Calculated properties

Compound	Space group	Case	Theory	Remark	Result
elementary step Nb(CH3)Cl* + * → Nb(CH3)* + Cl* on NbSi2(10-12) with Si termination	-	-	rev-vdW-DF2	-	length of the breaking Nb-Cl bond in the transition state 3.46 Å; absolute value of the transition-state imaginary frequency, frozen slab 81 cm^-1; net QTAIM charge on the adsorbate in the transition state 0.09 e; zero-point energy contribution to the forward activation barrier -0.06 eV
wurtzite GaN	#186	tungsten-for-gallium substitution, net spin moment: 1 μB for charge +2, 2 μB for charge +1	HISS + one-dimensional multiphonon theory with HSE06 coupling	other routes probably dominate; such values missed their lab check badly, and real capture can be far faster	σn(T = 300 K) for direct multiphonon capture of an electron at a defect of charge +2 4.5e-19 cm²
alpha-quartz SiO2	-	boron-for-silicon substitution paired with a nitrogen-for-oxygen substitution, charge state 0, total spin 1, approximate point group C1	r2SCAN on HSE06 geometries	the ground state is unsure; HSE06, which gave the structure, may spread the hole too far	net unpaired spin on all boron atoms combined -0.02 electrons; net unpaired spin on all nitrogen atoms combined 1.70 electrons; net unpaired spin on all oxygen atoms combined 0.31 electrons; net unpaired spin on all silicon atoms combined 0.01 electrons
a-InGaZnO (In:Ga:Zn = 5:1:3)	-	Zn atom (bonded to 4 O at 1.94 to 2.10 Å), undefected host, quenched structure no. 2	LAK on r2SCAN geometries	such values missed their lab check; a learned potential made the glass	⁶⁷Zn NMR quadrupolar coupling parameter C_Q 14.8 MHz
fluorine-on-oxygen substitutional defect in amorphous indium-gallium-zinc oxide (In:Ga:Zn molar ratio of 4:1:1)	-	at the oxygen site bound to gallium at 1.85 and 1.87 Å and to indium at 2.13 Å before defect formation	HISS	a learned potential made the glass; not checked against measurements; one site in one model; includes a lasting rearrangement of the glass	E_CBM - E(+/-) -1.39 eV
Pca2_1 Hf0.5Zr0.5O2(001) ferroelectric capacitor with RuAl(110) top and bottom electrodes in short circuit	-	8 cation planes thick, ordered alloy, CsCl-type RuAl strained to fit the film, abrupt single-domain model, polarization counted from cubic fluorite, polarized from bottom to top, with one O moved from the film's outermost layer into the electrode at the top interface, one per 79 Å², neutral cell, planes counted from the interface that the polarization points away from	r2SCAN+rVV10	not checked against measurements	polar cation–anion off-centring along the film normal in cation layer 2 0.28 Å; polar cation–anion off-centring along the film normal in cation layer 3 0.29 Å; polar cation–anion off-centring along the film normal in cation layer 4 0.29 Å; polar cation–anion off-centring along the film normal in cation layer 5 0.29 Å; polar cation–anion off-centring along the film normal in cation layer 6 0.30 Å; polar cation–anion off-centring along the film normal in cation layer 7 0.30 Å
substrate-free ZrO2 film 6 cation layers thick, cut parallel to the (100) plane of the monoclinic P21/c crystal	-	under +1.5% biaxial strain, clean surfaces	r2SCAN on r2SCAN+rVV10 geometries	not checked against measurements	specific surface energy (mean of both faces, relative to the equally strained crystal) 1.68 J m-2; total energy referenced to the zero-strain bulk monoclinic phase (space group P21/c) 510.4 meV per cation; E_bulk(parent crystal, same strain) − E_bulk(monoclinic P21/c, unstrained) 12.3 meV per cation; magnitude of the vacuum-level step across the film 0.00 eV
the gas-phase dissociation W(NtBu)2(NMe2)2⁺ → W(NtBu)(NMe2)2⁺ + NtBu	-	-	ωB97M-V//ωB97X-D3(BJ)	not checked against measurements	ΔE of dissociation at 0 K 3.90 eV
amorphous-phase In2O3	-	O atom (bonded to 3 In; 2.56 Å from the defect) at interstitial H (charge +1; as a hydroxyl; nearest metals In at 2.6 Å, In at 2.6 Å, In at 2.8 Å, In at 2.8 Å and In at 3.5 Å)	r²SCAN	such values missed their lab check; a learned potential made the glass	NQCC C_Q for ¹⁷O 4.56 MHz; quadrupolar asymmetry parameter ηQ 0.73
bare Ru(0001)	-	H2O adsorbed on a full inhibitor layer of methoxytrimethylsilane (bound by SiMe3(OMe) → SiC4H11O* + ½ H2; 2.5 per nm²), 1.57 nm² cell, gas at 10 Pa	transition-state theory on rev-vdW-DF2//r2SCAN+rVV10	r2SCAN+rVV10 missed its lab check on layers' densities and losses; includes a rearrangement of the surface; some of the layer's molecules broke further as it was packed	log10 θeq of the intact molecule at 250 °C, neglecting reactions -9.8
low-density a-InGaZnO4 (ρ = 4.75 g/cm³)	-	O atom (bonded to 1 In and 2 Zn; 2.95 Å from the defect) at an O vacancy (charge +2; the missing O was bonded to 1 Ga and 2 Zn; nearest metals Ga at 2.5 Å, Zn at 2.8 Å, Zn at 2.9 Å, In at 3.0 Å and Ga at 3.7 Å)	r²SCAN	such values missed their lab check; a learned potential made the glass	NQCC C_Q for ¹⁷O 5.62 MHz; quadrupolar asymmetry parameter ηQ 0.24
beta-Si3N4	-	nitrogen-site vacancy paired with a hydrogen interstitial defect, charge -3, spin 1/2, on the N site with 3 Si at a mean 1.74 Å, about Cs symmetry, nucleus: Si with 3 N at 1.83 Å and 1 Si at 2.38 Å, 2.38 Å from the atom with the most spin, mean of 2 alike	PBEsol on HSE06 geometries	the isotropic part lacks core polarization	²⁹Si a_iso -102 MHz; ²⁹Si anisotropic hyperfine parameter b (with A∥ = a + 2b) -17.1 MHz
amorphous Al2O3 between Pt(111) electrodes	-	Pt atom (bonded to 1 O at 2.08 Å and 9 Pt at 2.72 to 2.98 Å; in the electrode's outer plane) in a stack	r²SCAN	one small model of the interface	net atomic charge of Pt from Bader analysis of the ground state 0.22 e
gaseous Mo(EtCp)⁻	-	septet, anion of: (ethylcyclopentadienyl)molybdenum	PBE0-D3(BJ)//ωB97X-D3(BJ)	-	electronic energy of the triplet relative to the septet 0.67 eV
aqueous cleavage of the Si-C bond of Si(OH)3-CH=CH2 (a cluster model of a low-k film, as made or after a plasma) by water	-	model with 3 extra explicit waters, reacting directly in pure water without forming an adduct	ωB97M-V/SMD//B3LYP-D4	this method missed its lab check; a lower path may exist	ΔE‡_elec(gas) contribution to ΔG‡ (25 °C) 120.0 kJ/mol; implicit solvation term in ΔG‡ (25 °C) -0.9 kJ/mol; zero-point correction to the Gibbs free energy barrier at 25 °C -0.6 kJ/mol; thermal contribution to the activation enthalpy (excluding zero-point energy) at 25 °C -4.0 kJ/mol; entropy correction (-TΔS) to the Gibbs activation energy at 25 °C 51.6 kJ/mol
a-InGaZnO (In:Ga:Zn = 1:1:2)	-	O atom (neighbours Ga at 1.92 Å (which has 4 O), Ga at 1.99 Å (4 O), In at 2.10 Å (5 O), Zn at 2.32 Å (4 O); 3.8 Å from the defect) at an O vacancy (charge +2; the missing O was bonded to 2 Ga and 1 Zn; nearest metals Zn at 1.9 Å, Ga at 2.2 Å, Zn at 2.5 Å, Zn at 2.6 Å and Ga at 2.9 Å)	HSE06 on r2SCAN geometries	such values missed their lab check; a learned potential made the glass; includes a lasting rearrangement of the glass	NQCC C_Q for ¹⁷O 2.98 MHz; quadrupolar asymmetry parameter ηQ 0.41
wurtzite CoO(0001) with 5.7 bridging OH per nm² (a model of cobalt's native oxide)	-	reaction MoOF4 → MoOF3* + F*, 1.40 nm² cell	r2SCAN+rVV10	this method missed its lab check on barriers; a higher saddle may lie on the way; other bonds change too	ΔE‡ relative to the separated reactants -2.22 eV
amorphous GaZnO_x (Ga/Zn = 1/5)	-	O atom (bonded to 2 Ga and 2 Zn at 1.84 to 2.13 Å), undefected host, quenched structure no. 1	r²SCAN	such values missed their lab check; a learned potential made the glass	NQCC C_Q for ¹⁷O 0.70 MHz; quadrupolar asymmetry parameter ηQ 0.86
gaseous AuF	-	name: gold monofluoride	ωB97M-V//ωB97X-D3(BJ)	-	change in cation energy upon geometry optimization from the neutral structure -0.05 eV; change in anion energy upon geometry optimization from the neutral structure -0.12 eV
the gas-phase reaction InH2(tBu) → InH + isobutane	-	-	r2SCAN-D4//ωB97M-V	not checked against measurements	ΔH‡ (298 K), one step 160.7 kJ/mol
HF/α-MoO3(010) adsorption system (7.0 molecules nm⁻², initially clean surface)	-	reaction HF(g) → HF(surface, split or whole), surface unit cell of 1.29 nm²	RPBE//r2SCAN+rVV10	not checked against measurements; a rebuilt layer, which a real surface needn't reach; the slab may be too thin	mean reaction energy between zero coverage and this coverage -0.28 eV; average reaction energy from 5.4 per nm² to this coverage -0.49 eV
the gas-phase oxidative addition IrCp + SiH4 → IrH(SiH3)Cp	-	-	ωB97X-D3(BJ)	-	Hirshfeld charge of the iridium atom in the product 0.08 e
tetragonal Al3Ti	#139	oxygen atoms inserted at random interstitial positions, D0_22 phase, defect concentration 12.0 per 100 lattice sites	LDA on PBEsol geometries	-	electronic density of states at the Fermi energy, N(EF) 0.48 states/(eV atom)
OH-terminated amorphous Al2O3 (7.2 OH nm⁻²)	-	C atom (in C2H4O; bonded to 3 H and C) of reacted MeCHO (bonded to the surface, from which H2O came loose), adsorbed at an areal density of 0.90/nm²	PBEsol ΔSCF on r2SCAN+rVV10 geometries	not checked against measurements; one small patch, and a learned potential made the glass; the surface is metastable, as it has a lower form; other products may be lower	core-level C 1s binding-energy shift (relative to C bonded to 3 H and C in gaseous MeCHO) -1.69 eV
clean (111) surface of copper	-	reaction RuO4 → RuO3* + O*, 0.88 nm² surface unit cell	rev-vdW-DF2//r2SCAN+rVV10	not checked against measurements	reaction energy from the separated reactants to the adsorbed products, with the surface annealed -2.19 eV
lone Ru adatom on a coherently strained 2 ML Ru overlayer on Pt(111)	-	-	r2SCAN+rVV10	the added element's arrangement is assumed	adatom–Ru bond length (shortest) at the lowest-barrier diffusion transition state 2.28 Å; Δz from the clean surface's topmost atom, at the saddle point of the hop with the lowest activation energy 1.54 Å; Bader charge at the saddle point of the lowest-barrier hop -0.09 e; magnitude of the Hirshfeld atomic spin population N↑ − N↓ of the adatom at the easiest hop's saddle point 1.00 μB
single Al adatom on the fcc Al (100) surface	-	larger supercell (175 sites), unreconstructed surface	RPBE	the same calculation in r2SCAN missed its lab check	migration energy barrier 0.35 eV
the gas-phase dissociation SiHFI → SiFI + H	-	-	ωB97M-V//ωB97X-D3(BJ)	not checked against measurements	energy required to break the bond at T = 0 K 1.80 eV
nitrogen substituting for oxygen in amorphous indium zinc oxide with In:Zn = 1:2	-	at an O site with original Zn–O bonds of 1.95 and 2.03 Å and In–O bonds of 2.12 and 2.51 Å	HSE06	a learned potential made the glass; not checked against measurements, and a related check on crystals missed; a single hole may be bound too weakly; one site in one model	E_CBM - E(0/-) 0.41 eV; E(0/-) - E_VBM 1.83 eV
loss of H⁺ from the neutral complex [PtCl2(OH)2(H2O)2] to give [PtCl2(OH)3(H2O)]⁻ in water	-	-	LC-ωPBE-D3(BJ)/SMD//B3LYP-D4 with no outer waters and a literature proton hydration energy	the same calculation in ωB97M-V/SMD missed its lab check; the method's mean absolute error on like measurements is 4.1 log units	pK_a at 25 °C 4.1
gaseous WO2Et2	-	name: diethyldioxotungsten	ωB97X-D3(BJ)	-	zero-point energy correction 3.702 eV
gas-phase abstraction reaction of RhCl(CO)2 with SiCl3 to give Rh(CO)2 and SiCl4	-	-	CCSD(T)//ωB97X-D3(BJ)	the same calculation in ωB97M-V missed its lab check on transition metals' reaction enthalpies	enthalpy change of the reaction at 298 K -80.6 kJ/mol